First-principles data

Task: estimate the PBEsol ΔSCF on r2SCAN+rVV10 geometries result for a surface Ti atom (bonded to 5 N, and to C of the adsorbate; 0.1 Å below the adsorbate-free surface's top heavy atom) beside intact adsorbed (benzene)(1,3-cyclohexadiene)ruthenium on bare TiN(100) surface (coverage 0.86 per nm²) (remark: its lab check passed, but had no case like this; partly dissociated, with a bond stretched by over 18%; its calibration, in a metal, may not carry over).
Answer: EB(Ti 2p3/2) (EF = 0, calibrated to one experimental line) 454.80 eV